Relaxed structures from a DFT study of interstitial Ag in ScAl7N8 (Cm)

They can include metastable forms and reference structures, such as a clean host or a free molecule. Learned potentials proposed many of the starting structures, and made any amorphous part.

A periodic cell (AgAl28N32Sc4, charge -1, atomic moments summing to 1.2 μB), relaxed in r2SCAN with forces of up to 0.30 eV/Å left:
65
Lattice="-5.0116 6.3218 5.4805 5.0116 6.3218 -5.4805 -5.0257 6.3218 -5.484" pbc="T T T"
Al 0.081 11.12 -8.36
N -0.421 9.51 -7.645
Al -2.257 9.51 -7.543
Al -2.412 12.649 -7.332
N -0.508 12.624 -7.334
Ag -4.239 9.501 -6.043
N -2.194 9.511 -5.594
Sc -0.088 9.507 -5.588
N -2.846 6.375 -5.506
Sc -4.969 6.604 -5.517
N 2.119 9.509 -5.492
Sc -4.971 12.412 -5.515
N -2.847 12.641 -5.505
Al -4.961 15.83 -5.502
N -3.015 15.831 -5.466
Al -2.303 7.91 -4.596
Al -2.3 11.108 -4.595
Al -2.443 14.225 -4.589
N -5.531 14.267 -4.64
N -5.532 17.395 -4.641
N -0.347 7.796 -4.467
Al 2.172 7.766 -4.454
N -0.34 11.221 -4.469
N -6.016 7.832 -4.243
N -6.023 11.191 -4.241
Al -4.931 14.22 -2.878
N -3.067 4.798 -2.801
Al 0.059 4.798 -2.814
N 2.022 4.788 -2.839
N -3.069 7.945 -2.821
N -3.069 11.074 -2.822
N -3.067 14.221 -2.801
Al -5.002 7.917 -2.715
Al -5.004 11.102 -2.715
Al 0.005 7.903 -2.648
N 1.859 7.906 -2.592
Al 0.004 11.114 -2.649
N -0.658 3.186 -2.252
Al -2.489 3.187 -1.973
Al -2.504 6.345 -1.897
N -0.639 6.315 -1.948
N -5.617 9.509 -1.934
Al -2.458 9.51 -1.888
Al -7.422 12.692 -1.852
N -5.518 12.717 -1.852
Al -2.505 12.673 -1.896
N -0.64 12.701 -1.949
Al -7.526 9.509 -1.816
N -0.57 9.509 -1.844
N -3.093 6.422 -0.09
N -2.908 9.51 -0.059
N -3.091 12.599 -0.088
Al -4.99 6.381 -0.05
Sc -4.981 9.51 0.016
Al -4.99 12.639 -0.047
Al -1.095 3.191 0.575
Al -2.384 7.925 0.825
Al -2.384 11.094 0.826
N -5.587 7.815 0.91
Al -7.453 11.114 0.891
N -5.585 11.203 0.912
Al -2.849 4.932 1.027
N -2.989 7.908 2.64
Al -4.953 7.896 2.664
N -3.154 4.791 2.891

A periodic cell (AgAl28N32Sc4, charge +1), relaxed in r2SCAN with forces of up to 0.14 eV/Å left:
65
Lattice="-5.0116 6.3218 5.4805 5.0116 6.3218 -5.4805 -5.0257 6.3218 -5.484" pbc="T T T"
Al 0.053 11.117 -8.306
N -0.421 9.502 -7.556
Al -2.268 9.458 -7.465
Al 2.378 9.507 -7.474
Al -2.42 12.643 -7.318
N -0.513 12.661 -7.336
Ag -4.094 10.206 -5.995
Sc -4.993 6.411 -5.5
N -2.901 6.382 -5.511
N -2.264 9.472 -5.477
Sc -0.105 9.497 -5.516
N 2.078 9.482 -5.515
N -2.925 12.615 -5.494
Al -4.985 15.841 -5.499
N -3.038 15.82 -5.495
Al -2.454 14.222 -4.596
N -5.591 17.348 -4.574
N -0.379 7.747 -4.481
Al 2.283 7.767 -4.476
Al -2.285 7.862 -4.54
N -5.789 11.009 -4.503
Al -2.23 11.148 -4.497
N -0.36 11.251 -4.473
N -5.613 14.354 -4.55
N -5.844 7.914 -4.448
N 1.97 4.747 -2.774
N -3.082 4.802 -2.81
Al -0.014 4.789 -2.811
Al -5.004 7.938 -2.788
N -3.073 7.938 -2.807
Al -4.991 11.047 -2.799
N -3.058 11.064 -2.795
Al -4.943 14.214 -2.821
N -3.071 14.203 -2.806
Al 0.041 7.895 -2.691
Al 0.066 11.117 -2.683
N 1.912 7.885 -2.649
N -5.629 9.498 -1.988
N -0.7 3.168 -1.901
N -0.635 6.327 -1.947
Al -2.513 6.357 -1.892
Al -7.509 9.497 -1.855
Al -2.443 9.5 -1.881
N -0.532 9.506 -1.858
Al -2.502 12.648 -1.878
Al -7.433 12.682 -1.851
N -5.528 12.658 -1.891
N -0.621 12.684 -1.936
N -3.034 6.402 -0.051
Sc -5.005 9.498 -0.054
N -2.939 9.501 -0.058
Al -4.977 12.601 -0.051
N -3.073 12.586 -0.059
Al -4.947 6.398 -0.029
Sc -0.036 6.35 -0.006
Al -1.082 3.08 0.067
N -5.593 7.845 0.949
Al -2.462 7.958 0.888
Al -7.48 11.102 0.876
Al -2.443 11.053 0.87
N -5.612 11.152 0.928
Al -2.678 4.863 0.973
Al -4.994 7.913 2.714
N -3.051 7.926 2.717
N -3.069 4.786 2.805

A periodic cell (AgAl28N32Sc4, atomic moments summing to 0.7 μB), relaxed in r2SCAN with forces of up to 0.26 eV/Å left:
65
Lattice="-5.0116 6.3218 5.4805 5.0116 6.3218 -5.4805 -5.0257 6.3218 -5.484" pbc="T T T"
Al 0.084 11.11 -8.341
N -0.42 9.505 -7.618
Al -2.25 9.473 -7.534
N -0.52 12.633 -7.366
Al -2.422 12.632 -7.335
Ag -4.219 9.728 -6.092
N -2.231 9.465 -5.56
Sc -0.08 9.486 -5.57
N -2.916 6.411 -5.499
N 2.133 9.522 -5.485
Sc -5.004 12.47 -5.486
N -2.879 12.607 -5.509
Al -4.964 15.815 -5.508
N -3.022 15.824 -5.475
Al -2.262 7.882 -4.551
Al -2.292 11.092 -4.569
Al -2.461 14.211 -4.597
N -5.551 14.281 -4.619
N -5.557 17.36 -4.619
N -0.355 7.781 -4.459
Al 2.282 7.784 -4.478
N -0.339 11.215 -4.479
N -5.871 7.922 -4.356
N -6.044 11.262 -4.208
Al -4.931 14.217 -2.859
N -3.061 4.794 -2.802
Al 0.027 4.792 -2.848
N 1.996 4.759 -2.815
N -3.061 7.942 -2.813
N -3.063 11.071 -2.806
N -3.066 14.215 -2.799
Al -4.983 7.926 -2.738
Al 0.039 7.89 -2.658
Al -5 11.116 -2.701
Al 0 11.104 -2.651
N 1.908 7.895 -2.636
N -0.643 3.155 -2.227
Al -2.488 3.182 -1.975
N -5.618 9.508 -1.957
N -0.631 12.703 -1.951
Al -2.498 6.346 -1.892
N -0.624 6.306 -1.943
Al -2.454 9.5 -1.878
Al -2.498 12.669 -1.895
Al -7.521 9.505 -1.827
N -0.561 9.492 -1.847
Al -7.427 12.684 -1.843
N -5.517 12.722 -1.822
Al -4.998 6.376 -0.076
N -3.104 6.426 -0.094
N -2.929 9.502 -0.054
N -3.049 12.605 -0.067
Sc 0.015 0.156 -0.023
Sc -5.004 9.502 -0.009
Al -4.953 12.641 -0.034
Al -1.077 3.296 0.549
Al -2.407 7.923 0.836
Al -2.413 11.065 0.849
N -5.609 7.803 0.884
Al -7.474 11.121 0.88
N -5.606 11.204 0.89
Al -2.877 4.951 1.042
Al -4.966 7.877 2.62
N -3.012 7.895 2.657
N -3.164 4.786 2.904

A periodic cell (AgAl28N32Sc4, charge +2, atomic moments summing to 0.8 μB), relaxed in r2SCAN with forces of up to 0.16 eV/Å left:
65
Lattice="-5.0116 6.3218 5.4805 5.0116 6.3218 -5.4805 -5.0257 6.3218 -5.484" pbc="T T T"
Al 0.052 11.065 -8.216
N -0.735 9.447 -7.526
N -0.571 12.616 -7.35
Al -2.464 12.651 -7.319
Al -2.687 9.526 -7.091
Al -4.858 15.809 -5.564
Al -0.008 6.35 -5.481
N 1.94 6.426 -5.524
N 2.074 9.392 -5.521
Sc -0.001 9.473 -5.536
Al -0.094 12.524 -5.502
N -2.958 12.621 -5.492
N -2.964 15.8 -5.517
Sc -5.008 18.909 -5.47
Al -5.047 9.457 -5.424
N -3.113 9.482 -5.335
Al -2.44 14.192 -4.571
N -0.607 7.835 -4.516
N -5.603 7.938 -4.496
Al -2.484 7.876 -4.509
Al 2.554 7.911 -4.539
N -5.619 10.967 -4.493
Al -2.512 11.072 -4.485
N -0.654 11.077 -4.489
N -5.473 14.384 -4.484
N -5.711 17.182 -4.465
N -3.08 4.649 -2.83
Al 0.028 7.884 -2.761
Al 0.046 11.072 -2.764
N -3.01 14.225 -2.751
Al 0.025 4.749 -2.746
N 1.954 4.721 -2.739
Al -4.984 7.899 -2.732
N -3.07 7.893 -2.677
N 1.934 7.88 -2.741
Al -4.982 11.035 -2.733
N -3.081 11.074 -2.696
Al -4.865 14.143 -2.699
Al -2.493 6.21 -1.958
N -5.621 9.467 -1.954
N -0.615 6.31 -1.949
Al -7.495 9.482 -1.89
N -0.569 12.639 -1.929
Al -7.448 12.677 -1.873
Al -2.457 12.653 -1.857
Al -2.393 3.137 -1.849
N -0.482 3.159 -1.826
Al -2.408 9.525 -1.832
N -0.501 9.48 -1.84
N -5.537 12.631 -1.839
N -3.226 5.787 -0.25
Sc -0.013 6.32 0.002
Sc -5.013 9.488 -0.015
N -2.915 9.713 0.02
N -7.957 12.642 -0.02
Ag -2.816 7.647 0.319
Al -2.462 4.595 0.933
Al -7.436 11.065 0.879
Al -2.587 11.291 0.894
N -5.55 7.754 0.96
N -5.566 11.17 0.971
Al -1.697 9.225 1.737
N -3.062 4.761 2.726
Al -4.925 7.882 2.734
N -3.011 8.012 2.813

A periodic cell (AgAl28N32Sc4, charge +1), relaxed in r2SCAN with forces of up to 0.14 eV/Å left:
65
Lattice="-5.0116 6.3218 5.4805 5.0116 6.3218 -5.4805 -5.0257 6.3218 -5.484" pbc="T T T"
Al 0.013 11.031 -8.266
Al -2.607 12.635 -7.452
Al -2.489 9.46 -7.352
N -0.612 9.49 -7.403
N -0.672 12.651 -7.358
N 2.014 6.319 -5.467
Al -4.918 9.422 -5.485
N -3.004 9.414 -5.508
Sc -0.014 9.464 -5.463
N 2.127 9.523 -5.465
N -2.909 12.655 -5.494
Al -4.952 15.859 -5.506
N -3.049 15.876 -5.514
Al -1.057 12.742 -5.401
Al -2.436 7.855 -4.569
Al 2.601 7.916 -4.568
N -0.561 7.782 -4.521
N -5.564 7.974 -4.508
N -5.345 10.89 -4.45
Al -2.655 10.955 -4.484
N -0.74 11.131 -4.482
N -5.368 14.391 -4.458
Al -2.703 14.37 -4.456
N -5.587 17.31 -4.529
Al 0.091 4.697 -2.797
N 1.967 4.696 -2.782
Al 0.107 7.925 -2.792
N 1.979 7.938 -2.781
Al 0.059 11.09 -2.776
N -3.017 4.752 -2.747
Al -4.967 7.907 -2.741
N -3.027 7.891 -2.74
Al -4.92 11.023 -2.661
N -3.043 11.032 -2.651
Al -4.946 14.246 -2.669
N -3.074 14.254 -2.628
N -0.382 6.314 -2.049
Al -2.231 6.361 -1.952
N -0.579 12.639 -1.962
Al -7.489 9.491 -1.851
N -5.609 9.458 -1.913
N -0.479 9.482 -1.863
Al -7.429 12.637 -1.859
Al -2.384 3.175 -1.811
N -0.477 3.154 -1.826
Al -2.385 9.456 -1.822
N -5.518 12.634 -1.834
Al -2.46 12.643 -1.829
Ag -4.055 5.59 -0.464
N -2.226 6.35 0.028
Sc -0.067 6.321 -0.009
Sc -4.956 9.408 0.008
N -2.862 9.437 -0.002
Sc -9.991 12.64 -0.031
N -7.926 12.637 -0.036
Al -4.946 12.616 0.01
Al -2.429 11.036 0.905
Al -7.431 11.086 0.895
N -5.553 11.112 0.936
Al -2.187 4.67 1.013
Al -2.247 7.956 0.969
N -5.805 7.901 1.058
N -3.02 4.751 2.711
Al -4.967 7.878 2.72
N -3.037 7.877 2.701

A periodic cell (AgAl28N32Sc4, charge +1), relaxed in r2SCAN with forces of up to 0.18 eV/Å left:
65
Lattice="-5.0116 6.3218 5.4805 5.0116 6.3218 -5.4805 -5.0257 6.3218 -5.484" pbc="T T T"
Sc -0.022 12.625 -10.937
Al 0.09 11.076 -8.273
N -0.397 9.465 -7.526
Al -2.242 9.508 -7.441
Al 2.399 9.459 -7.44
Al -2.401 12.604 -7.299
N -0.496 12.628 -7.336
Ag -4.076 8.796 -5.984
N -2.9 6.351 -5.461
Sc -0.086 9.466 -5.483
N 2.095 9.484 -5.48
Sc -4.974 12.553 -5.467
N -2.882 12.582 -5.48
Al -4.964 15.771 -5.469
N -3.016 15.787 -5.462
N -2.243 9.489 -5.44
Al -2.45 14.183 -4.572
Al -2.213 7.819 -4.468
Al 2.346 7.777 -4.474
N -5.774 7.955 -4.466
Al -2.264 11.103 -4.507
N -5.568 14.263 -4.544
N -5.588 17.262 -4.522
N -0.339 7.713 -4.439
N -5.828 11.05 -4.415
N -0.359 11.218 -4.448
N -3.05 4.762 -2.773
Al -4.973 7.916 -2.766
N -3.04 7.901 -2.765
Al -4.984 11.027 -2.756
N -3.054 11.027 -2.776
Al -4.936 14.17 -2.795
N -3.061 14.162 -2.776
Al 0.039 4.73 -2.735
N 1.982 4.718 -2.736
Al 0.061 11.071 -2.657
Al 0.084 7.847 -2.649
N 1.96 7.856 -2.641
N -5.609 9.467 -1.955
N -0.682 3.152 -1.871
N -0.602 6.28 -1.904
Al -2.492 12.607 -1.859
N -0.614 12.639 -1.913
Al -2.482 6.319 -1.847
Al -7.491 9.467 -1.823
Al -2.423 9.465 -1.85
N -0.513 9.459 -1.827
Al -7.411 12.645 -1.806
N -5.505 12.626 -1.825
Al -4.958 6.365 -0.018
N -3.054 6.382 -0.028
Sc -4.984 9.467 -0.021
N -2.918 9.465 -0.027
Al -4.93 12.566 0.002
N -3.018 12.563 -0.02
Al -1.068 3.235 0.111
Al -2.42 7.913 0.901
Al -2.437 11.009 0.915
Al -7.446 11.064 0.918
Al -2.711 4.88 1.037
N -5.593 7.814 0.96
N -5.573 11.119 0.981
Al -5.004 7.852 2.7
N -3.018 7.896 2.736
N -3.08 4.759 2.864

A periodic cell (AgAl28N32Sc4, charge -1), relaxed in r2SCAN with forces of up to 0.15 eV/Å left:
65
Lattice="-5.0116 6.3218 5.4805 5.0116 6.3218 -5.4805 -5.0257 6.3218 -5.484" pbc="T T T"
Al 0.107 11.062 -8.333
N -0.404 9.457 -7.645
Al -2.234 9.452 -7.519
N -0.493 12.545 -7.299
Al -2.402 12.588 -7.296
Ag -4.222 9.485 -6.038
N -2.135 9.449 -5.592
Sc -0.029 9.454 -5.578
N -2.895 6.388 -5.47
Sc -5.005 6.542 -5.452
N 2.184 9.46 -5.467
N -2.892 12.527 -5.472
Al -4.936 15.776 -5.474
Sc -5.006 12.358 -5.449
N -2.992 15.778 -5.424
Al -2.442 14.138 -4.569
N -5.519 14.213 -4.619
N -5.52 17.341 -4.619
Al -2.257 7.886 -4.545
Al -2.268 11.02 -4.549
Al 2.211 7.733 -4.408
N -0.309 7.766 -4.425
N -0.313 11.144 -4.428
N -5.996 7.758 -4.159
N -6.018 11.179 -4.138
Al 0.066 4.767 -2.862
Al -4.904 14.172 -2.852
N 2.025 4.739 -2.806
N -3.043 4.752 -2.774
N -3.038 7.892 -2.773
N -3.037 11.022 -2.77
N -3.043 14.162 -2.774
Al -4.973 7.859 -2.647
Al 0.028 7.852 -2.602
Al -4.974 11.058 -2.642
Al 0.022 11.057 -2.603
N 1.879 7.857 -2.54
N -0.61 3.13 -2.447
Al -2.394 3.135 -1.973
N -0.606 6.246 -1.915
Al -2.473 6.286 -1.865
N -5.586 9.457 -1.865
Al -2.473 12.628 -1.865
N -0.607 12.666 -1.916
Al -7.497 9.457 -1.773
Al -2.452 9.455 -1.831
N -0.562 9.454 -1.797
Al -7.411 12.644 -1.814
N -5.501 12.692 -1.81
N -3.057 6.352 -0.057
N -3.05 12.562 -0.053
Al -4.948 6.281 -0.039
N -2.921 9.455 -0.006
Al -4.942 12.63 -0.033
Sc -5.01 9.456 0.116
Al -1.018 3.151 0.682
N -5.597 7.685 0.88
Al -2.377 7.868 0.861
Al -2.379 11.041 0.862
Al -7.453 11.097 0.912
N -5.596 11.226 0.884
Al -2.817 4.865 1.078
Al -4.944 7.819 2.614
N -2.986 7.847 2.673
N -3.141 4.733 2.947

A periodic cell (AgAl28N32Sc4, charge -2, atomic moments summing to 0.5 μB), relaxed in r2SCAN with forces of up to 0.30 eV/Å left:
65
Lattice="-5.0116 6.3218 5.4805 5.0116 6.3218 -5.4805 -5.0257 6.3218 -5.484" pbc="T T T"
Al -0.01 11.027 -8.09
N -0.658 9.443 -7.408
Al -2.511 9.453 -7.354
Al -2.511 15.776 -7.354
Al -2.495 12.613 -7.306
N -0.6 12.614 -7.271
Sc 0.006 9.129 -5.478
Al -4.964 9.411 -5.516
N 2.121 9.387 -5.467
N -3.071 9.488 -5.535
N -2.959 12.613 -5.482
N -3.07 15.738 -5.536
Al -4.964 15.815 -5.516
Sc -5.061 12.613 -5.229
Al -1.039 6.291 -4.868
Al 2.708 7.859 -4.571
N -5.606 10.781 -4.582
Al -2.394 11.021 -4.631
N -0.518 11.039 -4.626
Al -2.394 14.205 -4.631
N -5.605 14.445 -4.582
N -5.36 7.952 -4.432
Al -2.819 8.003 -4.398
N -5.36 17.275 -4.432
N -0.998 7.955 -4.117
Al 0.083 11.001 -2.866
N 1.939 4.738 -2.779
N 1.939 7.846 -2.778
Al -4.966 10.958 -2.82
N -2.995 10.995 -2.824
N -2.995 14.231 -2.824
Al -4.966 14.269 -2.82
N -5.714 12.614 -2.693
Al 0.007 4.708 -2.603
Al -5.021 7.878 -2.609
Al 0.008 7.873 -2.603
N -3.168 4.7 -2.534
N -3.168 7.883 -2.534
N -0.424 12.613 -2.176
Al -2.25 12.612 -2.052
Al -7.427 12.614 -2.01
N -5.669 9.462 -1.927
Al -2.416 3.102 -1.804
N -0.506 3.052 -1.809
N -0.581 6.291 -1.778
Al -2.415 9.48 -1.804
N -0.505 9.53 -1.809
Al -2.486 6.291 -1.746
Ag -4.281 12.613 -0.653
N -2.179 12.613 -0.124
Sc -0.057 12.613 -0.11
Al -4.949 6.291 0.021
N -2.89 9.517 0.014
Sc -5.005 9.775 0.002
N -7.874 12.613 -0.006
N -2.997 6.291 0.079
Al -2.431 4.647 0.932
N -5.529 7.865 0.854
Al -2.43 7.936 0.932
Al -2.304 11.046 0.91
Al -7.831 10.9 1.082
N -6.01 10.949 1.364
Al -4.929 7.903 2.614
N -3.071 4.666 2.713
N -3.071 7.918 2.713

A periodic cell (AgAl56N64Sc8, charge -2, atomic moments summing to 0.5 μB), relaxed in r2SCAN with forces of up to 0.17 eV/Å left:
129
Lattice="-10.0372 -6.3218 -0.0035 10.0372 -6.3218 0.0035 0.0141 -6.3218 10.9645" pbc="T T T"
Sc -5.012 -9.483 0.031
Al 0.056 -9.482 0.047
Al -4.957 -6.357 0.049
N -7.965 -6.318 0.043
N -3.021 -6.348 0.013
N 2.073 -6.327 0.048
N 7.016 -6.295 0.016
N -2.987 -3.161 0.023
Al 0.028 -3.161 0.049
N 2.024 -9.483 0.057
Sc 4.965 -9.483 0.106
Al 5.08 -6.287 0.052
N 1.979 -3.161 0.078
Al 7.581 -7.897 0.917
Al -2.456 -4.746 0.914
Al 2.59 -11.092 0.998
Al -2.46 -11.039 0.951
N -0.582 -10.958 1.003
N -0.581 -8.007 1.002
Al -7.458 -7.882 0.971
Al -2.46 -7.925 0.951
Al 2.591 -7.873 0.999
N -5.579 -7.83 1.026
N 4.456 -7.717 0.966
N -5.581 -4.927 0.962
Al 2.579 -4.762 0.974
N 4.458 -4.813 1.029
N -0.572 -4.671 0.959
N -0.572 -1.65 0.959
Al -9.925 -7.887 2.701
Al 5.084 -7.868 2.723
N 7.023 -7.884 2.715
Al -4.954 -4.776 2.72
N -3.014 -4.76 2.711
Al 0.112 -4.757 2.704
Al -4.99 -11.087 2.805
N -3.074 -11.076 2.76
Al 0.017 -11.053 2.76
N 1.898 -11.07 2.787
N -8.036 -7.891 2.765
Al -4.99 -7.879 2.805
N -3.074 -7.89 2.76
Al 0.017 -7.912 2.76
N 1.899 -7.895 2.788
N 2.001 -4.753 2.769
N 4.343 -9.482 3.1
N -0.4 -3.161 3.4
Al 7.788 -9.483 3.49
N -0.526 -12.654 3.647
N -0.629 -9.482 3.559
Al 2.596 -9.483 3.588
N -5.63 -6.31 3.593
N -0.526 -6.311 3.646
N 4.408 -6.335 3.597
Al -2.435 -12.655 3.657
Al 2.526 -12.634 3.678
Al -7.461 -9.483 3.69
N -5.529 -9.483 3.688
Al -2.518 -9.483 3.652
Al -2.434 -6.31 3.656
Al 2.526 -6.332 3.679
Ag 5.753 -9.486 5.005
N 7.84 -9.483 5.356
Al -0.025 -12.675 5.501
N 1.888 -12.706 5.483
N -2.875 -12.63 5.485
Sc 5.042 -12.391 5.538
N -7.942 -9.483 5.505
Al -4.987 -9.483 5.541
N -2.999 -9.483 5.509
Sc 0.016 -9.483 5.477
Sc 9.952 -9.483 5.481
Sc 5.042 -6.574 5.539
N -2.875 -6.337 5.485
Al -0.024 -6.291 5.5
N 1.888 -6.26 5.483
N 2.134 -9.483 5.584
Al 3.969 -9.483 6.242
Al -2.401 -14.242 6.381
Al 2.588 -14.244 6.43
Al -2.465 -11.079 6.427
Al -7.449 -11.043 6.426
Al 7.637 -11.046 6.383
Al -2.465 -7.886 6.427
N -0.513 -14.089 6.544
N -0.535 -11.138 6.494
N -5.551 -11.026 6.457
N -5.551 -7.939 6.456
N -0.535 -7.827 6.494
N -0.513 -4.876 6.543
Al 2.208 -11.25 6.597
Al 2.209 -7.715 6.597
N 3.986 -11.219 6.853
N 3.986 -7.747 6.853
N -3.102 -14.253 8.214
Al -4.988 -11.057 8.234
N -3.068 -11.06 8.243
N 6.935 -11.035 8.217
Al -4.989 -7.908 8.234
N -3.068 -7.906 8.243
Al -5.01 -14.214 8.327
Al 0.079 -14.2 8.257
N 1.991 -14.204 8.278
Al -9.957 -11.087 8.253
N -8.046 -11.084 8.274
Al -0.088 -11.081 8.317
Al 5.027 -11.074 8.331
Al -0.088 -7.885 8.317
N 1.769 -11.089 8.424
N 1.77 -7.877 8.424
Al -2.422 -15.805 9.12
Al -2.531 -12.674 9.119
N -0.669 -12.679 9.059
Al 7.507 -12.614 9.122
N -5.592 -9.483 9.067
N 4.353 -9.483 9.081
N -0.669 -6.287 9.058
N -0.49 -15.805 9.165
Al 2.564 -15.805 9.155
N 4.523 -12.66 9.227
Al -7.431 -12.647 9.192
N -5.514 -12.627 9.224
Al 2.606 -12.641 9.195
Al -2.507 -9.483 9.168
N -0.612 -9.483 9.197
Al 2.446 -9.483 9.193
Sc 0.023 -18.942 10.961
N -2.929 -15.804 10.952
Sc 0.024 -12.666 10.961

A periodic cell (AgAl56N64Sc8, charge -2, atomic moments summing to 0.5 μB), relaxed in r2SCAN with forces of up to 0.11 eV/Å left:
129
Lattice="-10.0372 -6.3218 -0.0035 10.0372 -6.3218 0.0035 0.0141 -6.3218 10.9645" pbc="T T T"
Al 0.078 -9.551 0.022
N -2.952 -9.485 0.04
Sc -10.01 -6.322 0.022
Al -4.943 -6.322 0.045
N 2.018 -6.322 0.026
Al 5.046 -6.322 0.042
N -2.952 -3.159 0.04
Al 0.079 -3.092 0.022
N -2.978 -6.322 0.06
N 6.992 -6.322 0.066
Sc -0.083 -6.322 0.192
Al 2.575 -11.09 0.946
N -0.553 -8.156 0.935
Al -7.463 -7.875 0.942
Al 2.558 -7.908 0.903
Al 2.558 -4.735 0.903
N -0.553 -4.487 0.935
Al -2.438 -11.049 0.964
N -0.559 -11.009 1.017
Al -2.409 -7.942 0.999
Al 7.599 -7.917 0.967
N -5.587 -7.797 0.997
N 4.444 -7.831 0.957
N -5.587 -4.847 0.997
N 4.444 -4.813 0.956
Al -2.408 -4.703 1
N -0.559 -1.634 1.017
Al -4.907 -11.048 2.696
Al 0.061 -7.966 2.697
N 2.011 -7.926 2.705
Al 5.13 -7.918 2.7
Al 0.061 -4.678 2.697
N 2.011 -4.717 2.705
N -3.021 -11.057 2.761
Al 0.032 -11.052 2.792
N 1.951 -11.052 2.754
Al -10.004 -7.914 2.789
N -8.086 -7.914 2.75
Al -4.994 -7.892 2.755
N -3.117 -7.92 2.786
N 7.016 -7.909 2.765
N -0.717 -6.322 2.817
Al -4.993 -4.751 2.755
N -3.117 -4.724 2.786
N 4.616 -6.322 3.408
Al -2.388 -6.322 3.54
Al 2.777 -6.322 3.478
Al 2.507 -12.644 3.649
N -5.54 -9.493 3.647
N -0.615 -9.494 3.58
N 4.498 -9.472 3.65
N -5.645 -6.322 3.551
N -0.614 -3.151 3.58
Al -2.438 -12.644 3.686
N -0.509 -12.644 3.69
Al -7.449 -9.494 3.651
Al -2.49 -9.48 3.67
Al 2.588 -9.472 3.654
Al 7.547 -9.486 3.674
Ag 0.705 -6.327 4.847
N 2.777 -6.321 5.372
N -2.926 -12.644 5.502
Al 0.035 -12.643 5.543
N 2.017 -12.643 5.504
N -7.903 -9.478 5.482
Al -5.021 -9.505 5.496
N -3.108 -9.542 5.487
N 2.135 -9.488 5.485
Al 5.016 -9.46 5.499
N 6.93 -9.423 5.49
Sc 0.018 -9.238 5.515
Sc -4.994 -6.321 5.467
Sc 4.937 -6.322 5.47
Sc 0.017 -3.405 5.516
N -2.884 -6.322 5.563
Al -1.041 -6.322 6.138
Al -2.423 -14.198 6.432
Al 2.552 -14.24 6.425
Al -7.39 -11.069 6.378
Al -2.424 -11.089 6.433
Al 2.552 -11.047 6.425
Al 2.647 -7.896 6.381
N -0.529 -14.184 6.464
N -0.53 -11.103 6.463
N 4.479 -10.988 6.485
N -5.512 -10.928 6.531
N -5.558 -7.976 6.481
N 4.525 -8.037 6.534
Al 7.265 -10.888 6.59
Al -2.772 -8.077 6.587
N -0.984 -8.015 6.824
N -0.984 -4.628 6.824
Al 0.033 -14.212 8.247
N 1.954 -14.222 8.241
N -8.116 -11.1 8.189
Al 0.033 -11.075 8.246
N 1.954 -11.065 8.241
N 1.922 -7.866 8.193
Al 0.01 -17.381 8.325
Al -4.924 -14.246 8.251
N -3.017 -14.24 8.279
Al 4.939 -14.239 8.304
Al -4.924 -11.041 8.251
N -3.017 -11.047 8.28
Al 4.94 -11.048 8.304
Al 0.011 -7.906 8.325
N 6.804 -11.037 8.406
N -3.233 -7.929 8.402
N -5.677 -9.518 9.043
N 4.361 -9.447 9.046
Al 2.497 -15.837 9.104
Al -7.426 -12.644 9.107
N -0.553 -12.643 9.103
Al 2.498 -9.45 9.103
N -0.656 -6.322 9.083
Al -2.409 -15.807 9.195
N -0.492 -15.801 9.206
N -5.497 -12.644 9.157
Al -2.43 -12.644 9.164
Al 2.505 -12.644 9.173
N 4.409 -12.644 9.191
Al 7.477 -12.644 9.185
Al -2.409 -9.48 9.196
N -0.493 -9.486 9.206
N -7.926 -12.643 10.939
Sc -4.997 -15.784 10.953
N 2.028 -15.844 10.962
Sc -4.996 -9.503 10.953
N 2.029 -9.443 10.961

A periodic cell (AgAl28N32Sc4, atomic moments summing to 0.7 μB), relaxed in r2SCAN with forces of up to 0.30 eV/Å left:
65
Lattice="-5.0116 6.3218 5.4805 5.0116 6.3218 -5.4805 -5.0257 6.3218 -5.484" pbc="T T T"
Al 0.102 11.062 -8.311
N -0.403 9.456 -7.594
Al -2.234 9.455 -7.504
Al -2.401 12.587 -7.296
N -0.494 12.567 -7.301
Ag -4.215 9.462 -6.054
N -2.886 6.372 -5.469
Sc -4.994 6.463 -5.462
N -2.201 9.455 -5.534
Sc -0.051 9.456 -5.546
Sc -4.994 12.448 -5.462
N -2.885 12.541 -5.47
Al -4.942 15.778 -5.479
N 2.162 9.457 -5.447
N -3.001 15.778 -5.441
N -5.53 14.237 -4.594
Al -2.445 14.157 -4.567
N -5.531 17.32 -4.593
Al -2.246 7.857 -4.526
Al -2.249 11.055 -4.527
N -0.316 7.743 -4.436
Al 2.219 7.707 -4.424
N -0.317 11.169 -4.437
N -5.95 7.769 -4.236
N -5.955 11.149 -4.231
N -3.044 4.744 -2.768
N 2.018 4.728 -2.792
Al 0.06 4.755 -2.836
N -3.039 7.891 -2.78
N -3.039 11.022 -2.778
Al -4.908 14.172 -2.831
N -3.043 14.169 -2.768
Al -4.97 7.857 -2.682
Al -4.97 11.057 -2.681
Al 0.041 7.849 -2.618
N 1.897 7.85 -2.568
Al 0.04 11.064 -2.619
N -0.615 3.134 -2.234
Al -2.453 3.135 -1.94
Al -2.476 6.293 -1.865
N -0.605 6.253 -1.917
N -5.597 9.457 -1.926
Al -2.476 12.621 -1.864
N -0.605 12.66 -1.917
Al -7.501 9.457 -1.791
Al -2.436 9.456 -1.846
N -0.543 9.457 -1.815
Al -7.411 12.647 -1.815
N -5.505 12.669 -1.818
N -3.058 6.371 -0.054
N -3.056 12.543 -0.053
Al -4.954 6.319 -0.028
Sc -4.989 9.457 0.027
N -2.912 9.456 -0.023
Al -4.952 12.593 -0.027
Al -1.051 3.138 0.631
N -5.592 7.748 0.908
Al -2.388 7.886 0.871
Al -2.389 11.026 0.872
Al -7.457 11.078 0.913
N -5.593 11.165 0.909
Al -2.797 4.886 1.057
Al -4.951 7.835 2.644
N -2.993 7.861 2.688
N -3.116 4.742 2.913
